Computed values

a free-standing (-111) film of 6 cation layers cut from monoclinic (P21/c) Hf0.5Zr0.5O2, Hf and Zr in alternate planes, bare, doped with 1 La for Hf and 1 F for O per 44 Å² cell, dopants in the middle layers by r²SCAN+rVV10 (remark: not checked against measurements) → mean effective coordination number of La 6.8, mean bond length of La 2.352 Å, mean Bader charge of La 2.16 e, mean number of cations bound to F 3, mean bond length of F 2.240 Å, mean Bader charge of F -0.79 e